Simulation summary

When the vacancy–vacancy complex (V_O–V_O) in ZrSiO4 [#141] (charge -1, spin 1/2, about C2 symmetry, nucleus: O with 1 Si at 1.62 Å and 2 Zr at 2.13 to 2.26 Å, 3.96 Å from the atom with the most spin, mean of 2 alike) is calculated with r2SCAN on HSE06 geometries (remark: this charge is never the stable one), the net spin on the atom (in its Voronoi cell) is 0.019 electrons.
We ran DD-PBE0 on HSE06 geometries on the La–W complex (La_Hf–W_Hf) in ordered Hf0.5Zr0.5O2 [#7] (polar orthorhombic phase, Hf and Zr in alternate (001) planes, charge -1, spin 1, about C1 symmetry, nucleus: Hf with 7 O at 2.04 to 2.24 Å, 3.48 Å from the atom with the most spin) and found that its net spin on the atom (in its Voronoi cell) is 0.004 electrons.
When Au on Si's site next to S on Si's site in diamond cubic Si [Fd-3m] (charge 0, spin 1/2, about Cs symmetry, nucleus: Si with 4 Si at 2.36 to 2.37 Å, 5.91 Å from the atom with the most spin, mean of 2 alike) is calculated with PBEsol on HSE06 geometries, the net spin on the atom (in its Voronoi cell) is 0.033 electrons.
We ran DD-PBE0 on HSE06 geometries on a P atom occupying a C lattice site paired with a vanadium atom occupying a Si lattice site in 4H-SiC [#186] (4H polytype, charge 0, spin 1, on the quasi-cubic site of C and the quasi-cubic site of Si, about C3v symmetry, nucleus: Si with 4 C at 1.84 to 1.90 Å, 3.17 Å from the atom with the most spin, mean of 6 alike) and found that its net spin on the atom (in its Voronoi cell) is 0.006 electrons.
We ran r2SCAN on HSE06 geometries on the Si–Sr complex (Si_Hf–Sr_Hf) in m-HfO2 (charge -1, spin 1/2, about C1 symmetry, nucleus: Hf with 7 O at 1.99 to 2.27 Å, 2.16 Å from the atom with the most spin) (remark: this charge is never the stable one) and found that its net spin on the atom (in its Voronoi cell) is -0.012 electrons.
We ran PBEsol on HSE06 geometries on a Cd atom occupying a Si lattice site (Cd_Si) in β-Si3N4 [#176] (charge 0, spin 1, about Cs symmetry, nucleus: Si with 4 N at 1.72 to 1.73 Å, 1.73 Å from the atom with the most spin) and found that its net spin on the atom (in its Voronoi cell) is 0.002 electrons.
We ran r2SCAN on HSE06 geometries on the Nb–Si complex (Nb_Zr–Si_Zr) in monoclinic ZrO2 (charge 0, spin 1/2, about C1 symmetry, nucleus: Si with 4 O at 1.64 to 1.72 Å, part of the defect, 3.8 Å from the atom with the most spin) and found that its net spin on the atom (in its Voronoi cell) is 0.001 electrons.
We ran r2SCAN on HSE06 geometries on Hf on La's site next to a vacancy of La in hexagonal La2O3 [P-3m1] (charge +1, spin 1/2, about C1 symmetry, nucleus: La with 8 O at 2.29 to 2.95 Å, 2.79 Å from the atom with the most spin) (remark: a lower, rearranged state exists) and found that its net spin on the atom (in its Voronoi cell) is -0.001 electrons.
We ran PBEsol on HSE06 geometries on the Al–Ga complex (Al_Sn–Ga_Sn) in rutile SnO2 [#136] (charge -1, spin 1/2, about Cs symmetry, nucleus: Sn with 6 O at 2.04 to 2.19 Å, 2.19 Å from the atom with the most spin) and found that its net spin on the atom (in its Voronoi cell) is -0.006 electrons.
We ran HSE06 on As on Ga's site next to Ga on As's site in zinc-blende GaAs [F-43m] (charge +1, spin 1/2, about Cs symmetry, nucleus: Ga with 3 As at 2.43 to 2.48 Å and 1 Ga at 2.49 Å, 2.49 Å from the atom with the most spin, mean of 2 alike) (remark: probably depends on the cell's size; sensitive to the k-mesh) and found that its net spin on the atom (in its Voronoi cell) is 0.124 electrons, its net s spin on the atom (in its PAW sphere) is 0.015 electrons, its net p spin on the atom (in its PAW sphere) is 0.095 electrons and its net d spin on the atom (in its PAW sphere) is 0.009 electrons.
When Ga on P's site in zinc-blende InP [F-43m] (charge 0, spin 1, about C3v symmetry, nucleus: P with 4 In at 2.56 to 2.57 Å, 4.18 Å from the atom with the most spin, mean of 6 alike) is calculated with PBEsol on HSE06 geometries (remark: the ground state is unsure), the net spin on the atom (in its Voronoi cell) is 0.073 electrons.
We ran r2SCAN on HSE06 geometries on vanadium (V, which isn't a vacancy) on Ti's site in tetragonal SrTiO3 [I4/mcm] (charge 0, spin 1/2, about C1 symmetry, nucleus: Ti with 6 O at 1.87 to 2.05 Å, 3.87 Å from the atom with the most spin, mean of 2 alike) (remark: some of the distortion may be the host's own) and found that its net spin on the atom (in its Voronoi cell) is 0.018 electrons.